- free-standing (100) slab of tetragonal (P42/nmc) ZrO2 with 5 cation layers, indexed on a 3.6 × 3.6 × 5.2 Å cell, bare: r2SCAN+rVV10 (remark: not checked against measurements; it may have no barrier to the lower form; only metastable) surface energy (mean of both faces) 1.8 J/m2, energy relative to the bulk monoclinic (P21/c) phase 924.5 meV per cation, energy above the lowest structure found for this film 54 meV per cation, magnitude of the difference between its faces' vacuum levels 0.00 eV